| compound | case | method | remark | Ni 2p3/2 binding energy shift relative to the substrate peak [eV] |
|---|---|---|---|---|
| bare NiSi (010) substrate (Pnma axes, b < a, c) | surface Ni atom (bonded to 4 Si, and to S of the adsorbate; 0.2 Å above the adsorbate-free surface's top heavy atom) beside reacted SF6 (split into F3S (on Ni) and 3 × F (on Si)), adsorbed at a surface density of 0.89 × 10¹⁴ per cm² | RPBE ΔSCF on r2SCAN+rVV10 geometries | its lab check passed, but had no case like this; the thin slab distorts; the surface is metastable, as it has a lower form; other products may be lower | 0.37 |